First-principles data

compound	symmetry	case	functional	remark	substitution energy E_sub [eV]
Ca-Fe-Ni compound CaFe₂Ni₃	P6/mmm	point defect Hf_Ca, 1-in-6 replacement	r2SCAN meta-GGA	-	0.00
A15 Mo₃Pt	-	point defect Co_Pt, 1-in-8 replacement	r²SCAN+rVV10	-	0.82
Ca2RuAg3O6	C2/m	Zn substituting for Ag (3-fold site), 1 in 9	GAM	not the ground state; doubtful: it includes the strain energy of another functional's geometry	-0.96
scandium hafnium nitride (ScHfN₂)	P6₃/mmc	point defect O_N, 1-in-16 replacement	r²SCAN+D3(BJ)	-	-1.65
mullite-type Bi₂Fe₄O₉	-	point defect N_O (site 3 of 4), 1-in-18 replacement	DFT (PBEsol)	not the ground state; doubtful: the cells may be in different spin or electronic states, so their differences needn't come from the stated change	1.97
Au3Cu2Zn3	P-62m	Pd substituting for Au, 1 in 9	r2SCAN meta-GGA	-	-0.60
GeNi₂SiTa₂	Pmc2₁	point defect As_Si, 1-in-4 replacement	optPBE-vdW	doubtful: it includes the strain energy of another functional's geometry	0.70
MgBeSi2P4	I-4	Au substituting for Mg, 1 in 4	GAM	-	1.11
Ca₃NSb	P6₃/mmc	point defect As_Sb, 1-in-6 replacement	DFT-LDA	doubtful: it includes the strain energy of another functional's geometry	0.21
K-Ga compound KGa₃	F222	point defect Si_Ga (5-fold site), 1-in-18 replacement	r²SCAN+SOC	doubtful: it includes the strain energy of another functional's geometry	0.77
2H-molybdenum(IV) selenide	P6₃/mmc	point defect Pd_Mo, 1-in-8 replacement	mBEEF	doubtful: it includes the strain energy of another functional's geometry	3.48
Cs₂GeSb₂	C2/c	point defect Pb_Ge, 1-in-6 replacement	vdW-DF	doubtful: it includes the strain energy of another functional's geometry	0.30
Ba-Mg-Ag compound Ba₄Mg₃Ag	P4/mmm	point defect Pb_Mg (14-fold site), 1-in-12 replacement	HSE06 hybrid DFT	doubtful	-1.37
calcium tin oxide (CaSn₂O₄)	Imma	point defect Sb_Sn (6-fold site), 1-in-8 replacement	DFT-LDA	doubtful: it includes the strain energy of another functional's geometry	1.88
Ba2ZnO3	C2/c	Na substituting for Ba (site 2 of 2), 1 in 8	HSE06 hybrid DFT	doubtful: it includes the strain energy of another functional's geometry	4.57
V-Rh-Ga compound VRh₆Ga	P4/mmm	point defect Ni_Rh (next to 8 Rh and 4 V), 1-in-24 replacement	HSE06 hybrid DFT	doubtful: it includes the strain energy of another functional's geometry	0.33
TaSiTe	P4/nmm	I substituting for Te, 1 in 8	DFT-LDA	doubtful: it includes the strain energy of another functional's geometry	0.17
MgCd5S4Te2	Cm	Cu substituting for Cd (site 3 of 5), 1 in 15	HSE06 hybrid DFT	doubtful	1.51
Cd2SnO4	Pbam	Pb substituting for Cd, 1 in 8	DFT (PBEsol)	-	0.42
calcium molybdenum oxide (CaMo₂O₄)	Imma	point defect Cr_Mo, 1-in-8 replacement	r2SCAN meta-GGA	-	-1.55
Al₂As₃Ga₂P	Amm2	point defect Sn_Al (next to 2 As and 2 P), 1-in-8 replacement	WC	doubtful: it includes the strain energy of another functional's geometry	1.62
lithium niobate-type zinc metagermanate	-	point defect In_Zn, 1-in-8 replacement	r²SCAN+D3(BJ)-ATM	doubtful	1.56
tetragonal indium sulphide	-	point defect Sb_S (site 1 of 3), 1-in-24 replacement	HSE06 hybrid DFT	doubtful: it includes the strain energy of another functional's geometry	2.84
Sc-Ir-Ag compound Sc₂IrAg	P4/mmm	point defect Ru_Ir, 1-in-8 replacement	HSE06 hybrid DFT	-	0.79